Formula & Symmetry & System & experiment & Functional & Formation energy [eV per atom] \\
\hline
rhombohedral ordered Zr$_{0.5}$Ti$_{1.5}$C & R$\bar{3}$m & - & - & DFT (r2SCAN) & -0.7 \\
Ni3Rh4 & I4/mmm & - & - & DFT (r2SCAN) & 0.0 \\
LiMgPdSn-type VFeCoSi & - & - & - & DFT (r2SCAN) & -0.4 \\
trigonal BaNi$_{2}$F$_{6}$ & P$\bar{3}$1m & - & - & r2SCAN+U & -2.9 \\
emplectite BiCuS$_{2}$ & - & - & formation enthalpy -138.2 kJ/mol (298 K, EMF) & r2SCAN+rVV10 & -0.4 \\
orthorhombic ScNiP & Pnma & - & - & DFT (r2SCAN) & -1.3 \\
orthorhombic La$_{3}$Ag$_{4}$Sn$_{4}$ & Immm & NM calculation & - & DFT (r2SCAN) & -0.6 \\
hexagonal CaMn$_{6}$GaGe$_{5}$ & P$\bar{6}$m2 & - & - & DFT (r2SCAN) & -0.2 \\
SrZn2 & Imma & - & - & DFT (r2SCAN) & -0.2 \\
triclinic CuPtF$_{6}$ & P$\bar{1}$ & - & - & r2SCAN+U & -1.7 \\
orthorhombic Re$_{2}$Co$_{3}$Al & Cmmm & NM calculation & - & DFT (r2SCAN) & 0.0 \\
monoclinic ScInTe$_{3}$ & C2/m & - & - & r2SCANh & -0.9 \\